DFT results

[RPBE] 2H-WSe₂ in P6₃/mmc, rhenium-phosphorus pair (Re_W–P_Se), 2H, expt. lattice constants, q = 0, Cs defect symmetry: P–Re bond length at the defect = 2.437 Å